First-principles data

## LaIr3Si2 (P6/mmm), -3% biaxial (0001) strain at constant perpendicular cell length
PBE results
remark: doubtful
N(E) within ~0.2 eV of EF: 0.333 states/eV per atom

## Zr2SiC3 (Cm)
PW91 results
N(E) within ~0.2 eV of EF: 0.411 states/eV per atom

## TaWSi4 (C2/m)
PBE+SOC results
N(E) within ~0.2 eV of EF: 0.242 states/eV per atom

## MnVP2 (P-3m1)
WC results
N(E) within ~0.2 eV of EF: 0.735 states/eV per atom
average electron speed at the Fermi level: 2.533 10⁵ m/s
spin polarisation near the Fermi level: 10.89 %
largest local magnetic moment (spin contribution): 1.354 Bohr magnetons

## W2CoAl5 (P4/mmm), +1% uniaxial strain along [100]
LAK results
N(E) within ~0.2 eV of EF: 0.262 states/eV per atom
spin polarisation near the Fermi level: -62.62 %
largest local magnetic moment (spin contribution): 1.843 Bohr magnetons

## Co4InGe (P-6m2)
PW91 results
N(E) within ~0.2 eV of EF: 1.731 states/eV per atom
spin polarisation near the Fermi level: -64.00 %
largest local magnetic moment (spin contribution): 1.292 Bohr magnetons

## tetranickel nitride (Ni4N) (P-43m), +2% biaxial (001) strain at constant perpendicular cell length
LAK results
N(E) within ~0.2 eV of EF: 0.856 states/eV per atom

## SnPb3 (P-4m2), on the lattice of GePb3
PBE results
N(E) within ~0.2 eV of EF: 0.220 states/eV per atom

## Mg2AuGe (F-43m)
rSCAN results
N(E) within ~0.2 eV of EF: 0.490 states/eV per atom
average electron speed at the Fermi level: 8.388 10⁵ m/s

## WTiO4 (Cmmm)
PBEsol results
N(E) within ~0.2 eV of EF: 0.616 states/eV per atom

## Ta4VN5 (P-6m2), +1.6% biaxial (0001) strain at constant perpendicular cell length
SCAN results
N(E) within ~0.2 eV of EF: 0.058 states/eV per atom
strain energy: 13.01 meV/atom
mean in-plane stress σ∥ (positive = tensile): 12.75 GPa

## NbTiN2 (P4/mmm)
PBEsol results
N(E) within ~0.2 eV of EF: 0.454 states/eV per atom
average electron speed at the Fermi level: 7.997 10⁵ m/s
Hill-averaged shear modulus GH: 174.0 GPa
E_VRH: 441.4 GPa
second-order elastic constant C11: 531.3 GPa
second-order elastic constant C12: 275.9 GPa

## potassium graphite (KC8) (P6/mmm), using the RbC8 cell parameters
LDA results
N(E) within ~0.2 eV of EF: 0.251 states/eV per atom

## TiReS2Te2 (P-6m2)
LDA results
N(E) within ~0.2 eV of EF: 0.777 states/eV per atom
spin polarisation near the Fermi level: 10.65 %
largest local magnetic moment (spin contribution): 0.351 Bohr magnetons

## Ir3Ni3GeSi2 (P-6), (0001) plane strained biaxially by -2.25%
r²SCAN results
N(E) within ~0.2 eV of EF: 0.522 states/eV per atom

## Ru3Si2 (P-6m2)
WC results
N(E) within ~0.2 eV of EF: 1.012 states/eV per atom